Simulation summary

formula	symmetry	system	theory	remark	result
CaY<sub>3</sub>	P6<sub>3</sub>/mmc	-	r²SCAN+SOC	-	density of states within about 0.4 eV of the Fermi level 1.800 states/eV per atom
HfZr2Cu	P4/mmm	-	r²SCAN+D3(BJ)-ATM	-	density of states within about 0.4 eV of the Fermi level 0.833 states/eV per atom
Mn<sub>3</sub>TeO<sub>8</sub>	P2	Vac<sub>O</sub><sup>×</sup> (site 3 of 4), 24-atom supercell	r2SCAN meta-GGA	-	density of states within about 0.4 eV of the Fermi level 0.199 states/eV per atom; spin polarisation near the Fermi level 99.59 %; net spin moment of the cell 22 μB; largest spin moment on one atom 3.547 μB
TiNi<sub>3</sub>Si<sub>4</sub>	Pm	Vac<sub>Ti</sub><sup>×</sup>, 32-atom supercell	AM05	-	density of states within about 0.4 eV of the Fermi level 0.543 states/eV per atom
FeZn2Al6	P31m	Cd substituting for Zn, 1 in 12	DFT (PBEsol)	-	density of states within about 0.4 eV of the Fermi level 0.435 states/eV per atom
TiIrSi	Pnma	W substituting for Ti, 1 in 8	optB86b-vdW	-	density of states within about 0.4 eV of the Fermi level 0.590 states/eV per atom
TaNi<sub>6</sub>Cu<sub>5</sub>	P2/m	-	r²SCAN+rVV10	-	density of states within about 0.4 eV of the Fermi level 0.602 states/eV per atom
La2TiRh4Si3	C222	Ga substituting for Si (5-fold site), 1 in 9	DFT (PBEsol)	-	density of states within about 0.4 eV of the Fermi level 0.683 states/eV per atom
D022 tantalum trialuminide	-	Sb<sub>Al</sub> (site 1 of 2), substitution level 1/27	r2SCAN meta-GGA	-	density of states within about 0.4 eV of the Fermi level 0.239 states/eV per atom
Zr2NbPt9	P4/mmm	neutral Pt vacancy (site 3 of 4), 24-atom cell	DFT (PBEsol)	doubtful: the average over energy may be far from the value at the Fermi level itself, and can even change the other way	density of states within about 0.4 eV of the Fermi level 0.594 states/eV per atom
ditantalum silicide	I4/mcm	Ru<sub>Ta</sub>, substitution level 1/16	HSE06 hybrid DFT	-	density of states within about 0.4 eV of the Fermi level 0.420 states/eV per atom
Au<sub>8</sub>AgZn<sub>5</sub>	I-4	Mg<sub>Zn</sub> (site 1 of 2), substitution level 1/10	mTASK	-	density of states within about 0.4 eV of the Fermi level 0.245 states/eV per atom
Sn<sub>5</sub>Ge<sub>3</sub>Si<sub>4</sub>	Pm	-	HSE12s	-	density of states within about 0.4 eV of the Fermi level 0.049 states/eV per atom
MnFe<sub>2</sub>Pd<sub>2</sub>Ni<sub>7</sub>	P-4m2	-	r2SCAN meta-GGA	-	density of states within about 0.4 eV of the Fermi level 0.544 states/eV per atom; spin polarisation near the Fermi level -48.72 %; largest spin moment on one atom 3.883 μB
PuCl3	P63/m	Ti substituting for Pu, 1 in 6	DFT (PBEsol)	doubtful	density of states within about 0.4 eV of the Fermi level 1.582 states/eV per atom; spin polarisation near the Fermi level 99.37 %
Sc3Cu2Al7	C2/m	neutral Sc vacancy (16-fold site), 36-atom cell	HSE06 hybrid DFT	-	density of states within about 0.4 eV of the Fermi level 0.326 states/eV per atom
Cu<sub>2</sub>ZnAlSe<sub>4</sub>	I-42m	Vac<sub>Zn</sub><sup>×</sup>, 32-atom supercell	r²SCAN+SOC	-	density of states within about 0.4 eV of the Fermi level 0.577 states/eV per atom
Sr<sub>2</sub>Zn<sub>7</sub>Al	P-4m2	Vac<sub>Zn</sub><sup>×</sup> (site 4 of 5), 30-atom supercell	HSE06 hybrid DFT	-	density of states within about 0.4 eV of the Fermi level 0.415 states/eV per atom
Mg<sub>5</sub>Ni	P-62m	Co<sub>Ni</sub>, substitution level 1/6	DFT-LDA	-	density of states within about 0.4 eV of the Fermi level 0.506 states/eV per atom; spin polarisation near the Fermi level -8.83 %; largest spin moment on one atom 0.577 μB
CaHf<sub>11</sub>Al<sub>4</sub>N<sub>4</sub>	Cm	-	mBEEF	-	density of states within about 0.4 eV of the Fermi level 0.493 states/eV per atom
RhCo<sub>3</sub>	R-3m	Ni<sub>Co</sub> (site 4 of 4), 16.7% Ni-doped	r2SCAN meta-GGA	-	density of states within about 0.4 eV of the Fermi level 0.867 states/eV per atom; spin polarisation near the Fermi level -57.84 %; net spin moment of the cell 11.63 μB; largest spin moment on one atom 2.057 μB
Hf<sub>2</sub>ZrSeTe<sub>5</sub>	P3m1	-	r²SCAN+D3(BJ)	-	density of states within about 0.4 eV of the Fermi level 0.211 states/eV per atom
SiSn	Fmmm	Vac<sub>Si</sub><sup>×</sup>, 32-atom supercell	r2SCAN meta-GGA	-	density of states within about 0.4 eV of the Fermi level 0.182 states/eV per atom
Zr6CN3	C2	-	AM05	-	density of states within about 0.4 eV of the Fermi level 0.404 states/eV per atom
Hf<sub>6</sub>ZrCN<sub>6</sub>	R3m	-	rev-vdW-DF2	-	density of states within about 0.4 eV of the Fermi level 0.271 states/eV per atom
Ba<sub>2</sub>ZnHg<sub>3</sub>Al<sub>2</sub>Ge<sub>2</sub>	C2	-	SG4	-	density of states within about 0.4 eV of the Fermi level 0.344 states/eV per atom
SrPt<sub>2</sub>O<sub>6</sub>	P-31m	Vac<sub>O</sub><sup>×</sup>, 27-atom supercell	r2SCAN meta-GGA	-	density of states within about 0.4 eV of the Fermi level 0.681 states/eV per atom
IrNiRhAl<sub>4</sub>	Amm2	-	r2SCAN meta-GGA	-	density of states within about 0.4 eV of the Fermi level 0.370 states/eV per atom
LaCo<sub>2</sub>BP	I4mm	K<sub>La</sub>, substitution level 1/5	rVV10	-	density of states within about 0.4 eV of the Fermi level 0.585 states/eV per atom
VMo<sub>4</sub>	R-3m	-	HSE06 hybrid DFT	-	density of states within about 0.4 eV of the Fermi level 0.407 states/eV per atom
Pt2Si3	P63/mmc	Rh substituting for Si (6-fold site), 4.17% Rh	r²SCAN+SOC	-	density of states within about 0.4 eV of the Fermi level 0.273 states/eV per atom
Ba<sub>4</sub>AgGe	C2/c	-	r²SCAN+SOC	-	density of states within about 0.4 eV of the Fermi level 0.870 states/eV per atom